DFT results

BaPb2SnTe4 (P2/m) was studied in hybrid DFT (HSE06) (remark: doubtful), where its effective mass of electrons equals 0.14 m0. SbAsP2 (Cm) was studied in r2SCAN+D4, where its cell volume per atom equals 25.6 Å³ per atom. Within SCAN+rVV10, Mo1 Ni1 Ru1 (P-6m2) (with the lattice vectors of MoNiCu) is found to have an electronic density of states near the Fermi level (within about 0.2 eV) of 1.341 states/eV per atom, an average Fermi velocity of 3.146 10⁵ m/s, a spin polarisation near the Fermi level of 2.04 % and a maximum spin magnetic moment on a single atom of 0.113 μB. Within hybrid DFT (HSE06), Nb1 P2 (C2/m) ((001)-plane biaxial strain: +0.5%) (remark: doubtful: the cell isn't fully relaxed) is found to have a cell volume per atom of 15.8 Å³ per atom.